First-principles data

MnPtCu2 (P4/mmm), at 2.5 GPa by mTASK -> calculated band gap 0.00 eV
Ni$_{3}$PdPt$_{4}$Pb$_{4}$ (I4mm), +3% biaxial strain in the (100) plane, other dimensions held by BLYP -> density of states within about 0.4 eV of the Fermi level 0.926 states/eV per atom
Ta$_{2}$Ti$_{2}$Cu$_{3}$ (P3m1) by r2SCAN+SOC (remark: doubtful: it includes the strain energy of another functional's geometry) -> formation energy -0.03 eV/atom
Co$_{2}$PtPd (P4/nmm) by r2SCAN -> calculated band gap 0.00 eV
yttrium(III) selenide (R-3) by SevenNet-l3i5 (machine-learned potential) -> elastic constant C44 20.57 GPa, Poisson's ratio (Hill average) 0.284, longitudinal speed of sound in a polycrystal 3.900 km/s, transverse speed of sound in a polycrystal 2.143 km/s, elastic Debye temperature 228.1 K
ZnIn$_{3}$AsSe$_{4}$ (P1), P1 order with 50% unlike pairs by HSE06 -> calculated band gap 1.70 eV
BaMnOsO6 (P312), -3% biaxial strain in the (0001) plane by HSEsol -> net magnetic moment 0.56 μB/atom
KClF$_{6}$ (R-3m), +0.8% biaxial strain in the (11-20) plane by vdW-DF3-opt1 -> calculated band gap 3.39 eV
BaGe2 (P6/mmm) by OFR2 -> calculated band gap 0.00 eV; vs measured: BaGe2 (orthorhombic, Pnma): band gap = 1.0 eV
In$_{4}$Ga$_{2}$P$_{5}$As (P3m1), +3% uniaxial strain along [1-100] by HSE06 -> mean transverse strain -0.930 %
Na$_{2}$LaBiSe$_{4}$ (P2/m) by HSE06 -> calculated band gap 2.17 eV
Nb$_{8}$Ta$_{3}$AlMo$_{4}$ (Pm-3m) by PBEsol -> reflectance at 589 nm 61.49 %, refractive index at 193 nm 0.865, extinction coefficient at 193 nm 2.877
Co$_{3}$Ge (Fm-3m) by GAM -> formation energy -0.21 eV/atom
ScNbF8 (Amm2) by PBEsol -> static dielectric constant 13.3
Ti$_{2}$CrSi$_{6}$ (C222), on the lattice of V2CrSi6 by r2SCAN -> density of states within about 0.2 eV of the Fermi level 0.313 states/eV per atom
TiCo$_{4}$Ge$_{3}$ (I4/mmm), +1.2% biaxial strain in the (001) plane by PBEsol+DMFT -> largest lasting moment of a d shell in the paramagnet 0.363 μB, largest instantaneous moment of a d shell 1.579 μB, mass enhancement of the quasiparticles 1.616
sulfur (Cmcm), at 3 GPa by vdW-DF2 -> mean electron effective mass 0.25 m_e
carbon diselenide (P4$_{2}$/mnm), at 2 GPa, started as P42/mnm by r2SCAN+D3(BJ) -> volume 25.2 Å³/atom
Ru$_{5}$Ni$_{2}$Sn$_{4}$ (P3m1) by r2SCAN -> formation energy 0.06 eV/atom
Nb2VS2Se4 (P3m1) by LDA -> net magnetic moment 0.04 μB/atom
zinc tantalate (C2) by HSE06 -> calculated smallest direct gap 5.685 eV; vs measured: ZnTa2O6 (Pbcn): band gap = 4.36 eV
HfZr$_{5}$S$_{6}$ (P-62m) by TM -> density of states within about 0.4 eV of the Fermi level 0.390 states/eV per atom
CaZnSiGeN$_{4}$ (I-4), -1% biaxial strain in the (001) plane by r2SCAN50 -> calculated band gap 6.67 eV
Ti$_{7}$In$_{4}$ (R-3m) by LDA -> calculated band gap 0.00 eV